- reaction Rh(C2H4)2(acac)* + O* → Rh(C2H4)2* + CH3C(O)2CHC(CH3)O* on Rh(100), acac: acetylacetonate: harmonic transition-state theory on r2SCAN+rVV10//rev-vdW-DF2 (remark: the same calculation in rev-vdW-DF2 missed its lab check on barriers; only an estimate, as no saddle converged) log10 of the forward rate coefficient in s⁻¹ per surface site at 200 °C, for unit coverages of the reactants -8.1, log10 of the forward rate coefficient in s⁻¹ per surface site at 300 °C, for unit coverages of the reactants -4.4, log10 of the forward rate coefficient in s⁻¹ per surface site at 400 °C, for unit coverages of the reactants -1.8, log10(k<sub>rev</sub>/s⁻¹) at 300 °C, per site at unit coverages -6.2
- reaction Ir(C2H4)2(acac)* + H* → Ir(C2H4)2* + Hacac* on Ir(211) precovered with 5.5 H per nm², 1.82 nm² cell, Hacac: acetylacetone (enol), acac: acetylacetonate: harmonic transition-state theory on optB88-vdW//rev-vdW-DF2 (remark: the same calculation in rev-vdW-DF2 missed its lab check on clean surfaces' barriers; the barrier may be too low, as DFT didn't follow the whole path; DFT didn't follow the whole path; may be too fast, as any rise to the separated fragments isn't counted) log10 of the forward rate coefficient in s⁻¹ per surface site at 200 °C, for unit coverages of the reactants 5.3, log10 of the forward rate coefficient in s⁻¹ per surface site at 300 °C, for unit coverages of the reactants 6.8, log10 of the forward rate coefficient in s⁻¹ per surface site at 400 °C, for unit coverages of the reactants 7.8